{"compound": "SnS2 (3 1 1)", "space_group": "No. 227", "method": "r2SCAN+rVV10", "surface energy σ [J m-2]": 0.56}
{"compound": "Y2Te3S2", "space_group": "Cmcm", "system": "(131) surface", "method": "r2SCAN meta-GGA", "remark": "perhaps lowered by a distortion", "surface energy σ [J m-2]": 0.09}
{"compound": "TaSi2 (1 0 3)", "space_group": "No. 139", "method": "DFT (PBEsol)", "surface energy σ [J m-2]": 2.19}
{"compound": "TaCu3Po4 (1 0 0)", "space_group": "No. 215", "method": "r2SCAN meta-GGA", "surface energy σ [J m-2]": 0.36}
{"compound": "CoAl5Te3O18 (1 1 0)", "space_group": "No. 35", "system": "spin polarization neglected", "method": "r2SCAN meta-GGA", "remark": "may be polar", "surface energy σ [J m-2]": 1.81}
{"compound": "FeNbO4 (1 0 1)", "space_group": "No. 18", "method": "r2SCAN+U", "surface energy σ [J m-2]": 0.87}
{"compound": "Hf7TiO16 (1 0 -1)", "space_group": "No. 1", "method": "r2SCAN meta-GGA", "surface energy σ [J m-2]": 1.38}
{"compound": "K2ZnSn", "space_group": "Cmcm", "system": "(100) surface", "method": "r2SCAN meta-GGA", "surface energy σ [J m-2]": 0.23}
{"compound": "BPH2 (01-13)", "space_group": "No. 156", "method": "r2SCAN+rVV10", "remark": "may be polar", "surface energy σ [J m-2]": 0.96}
{"compound": "spinel MgRh2O4", "space_group": "Fd-3m", "system": "(311) surface", "method": "r2SCAN meta-GGA", "surface energy σ [J m-2]": 1.94}
{"compound": "HfZr2O3 (11-22)", "space_group": "No. 189", "method": "r2SCAN meta-GGA", "surface energy σ [J m-2]": 1.77}
{"compound": "CsIn5Te8 (0 0 1)", "space_group": "No. 3", "method": "r2SCAN+rVV10", "surface energy σ [J m-2]": 0.20}
{"compound": "RhPtAl2 (1 1 0)", "space_group": "No. 225", "method": "DFT (PBEsol)", "surface energy σ [J m-2]": 1.37}
{"compound": "CuAuAs2Te2", "space_group": "Cc", "system": "(112) surface", "method": "r2SCAN+rVV10", "surface energy σ [J m-2]": 0.50}
{"compound": "Mg2Re2Te5 (10-14)", "space_group": "No. 148", "method": "r2SCAN meta-GGA", "surface energy σ [J m-2]": 0.18}
{"compound": "LuBi", "space_group": "P-6m2", "system": "(30-31) surface", "method": "r2SCAN meta-GGA", "remark": "perhaps lowered by a distortion", "surface energy σ [J m-2]": 0.71}
{"compound": "Mn2AlB2 MAB phase (1 1 1)", "method": "DFT (PBEsol)", "surface energy σ [J m-2]": 2.65}
{"compound": "PbSn2GeTe4 (0 1 0)", "space_group": "No. 8", "method": "r2SCAN+rVV10", "surface energy σ [J m-2]": 0.43}
{"compound": "Cs4VSe4 (1 1 0)", "space_group": "No. 137", "method": "r2SCAN meta-GGA", "surface energy σ [J m-2]": 0.10}
{"compound": "CaPo", "space_group": "P63/mmc", "system": "(10-13) surface", "method": "r2SCAN+rVV10", "surface energy σ [J m-2]": 0.64}
{"compound": "NiCuAl4 (3 1 2)", "space_group": "No. 123", "system": "spin polarization neglected", "method": "r2SCAN meta-GGA", "surface energy σ [J m-2]": 1.52}
{"compound": "HfTi2Nb6Mo (01-12)", "space_group": "No. 166", "method": "r2SCAN meta-GGA", "surface energy σ [J m-2]": 2.13}
{"compound": "Sc6SiS5 (1 0 -1)", "space_group": "No. 12", "method": "r2SCAN meta-GGA", "surface energy σ [J m-2]": 0.69}
{"compound": "RuW2Te4 (0 0 1)", "space_group": "No. 2", "method": "r2SCAN+rVV10", "surface energy σ [J m-2]": 0.40}